{"formula": "monoclinic HfO₂(1̄11) hydroxylated to 2.3 bridged and 2.3 terminal OH groups/nm²", "case": "N atom (in C8H19N2OW; bonded to C and W) of the adsorbed product of the step O-W(NtBu)2(NMe2)* + H2O → O-W(NtBu)2(OH)* + HNMe2 (earlier: W(NtBu)2(NMe2)2 binds at O-H and loses NMe2 as HNMe2), adsorbed at an areal density of 0.76/nm²", "xc": "PBEsol ΔSCF on r²SCAN+rVV10 geometries", "remark": "not checked against measurements; the product may have lower forms", "core-level N 1s binding-energy shift (relative to N bonded to C and W in gaseous W(NtBu)2(NMe2)2) [eV]": 0.48}
{"formula": "bare Si(100), with buckled dimers (p(2×2))", "case": "N atom (in C12H29N3Ta; bonded to C and Ta, and to Si of the surface) of reacted Ta(NtBu)(NEt2)3 (split into C12H29N3Ta (on Si) and C4H10N (on Si)), coverage 0.42 per nm²", "xc": "r²SCAN ΔSCF on r²SCAN+rVV10 geometries", "remark": "not checked against measurements; other products may be lower", "core-level N 1s binding-energy shift (relative to N bonded to C and Ta in gaseous Ta(NtBu)(NEt2)3) [eV]": 1.46, "initial-state part of the N 1s shift (relative to N bonded to C and Ta in gaseous Ta(NtBu)(NEt2)3) [eV]": 2.98, "final-state (screening) part of the N 1s shift (relative to N bonded to C and Ta in gaseous Ta(NtBu)(NEt2)3) [eV]": -1.52}